Q: What does hybrid DFT (HSE06) give for v(O)–H(i) in A-type lanthana (charge -3, spin 1, on the O site with 4 La at a mean 2.39 Å, about C3v symmetry, nucleus: La with 6 O at 2.41 to 2.87 Å, 3.71 Å from the atom with the most spin) (remark: hardly checked against measurements for such a metal; not fully relaxed; the orbital term is left out, and may be large; the isotropic part lacks core polarization)?
A: The eigenvalue of the ¹³⁹La hyperfine interaction tensor with the smallest absolute value is -84.5 MHz, the intermediate-magnitude principal value of the HFC tensor A(¹³⁹La) is -90.1 MHz and the largest-magnitude principal value of the ¹³⁹La hyperfine tensor is -90.1 MHz.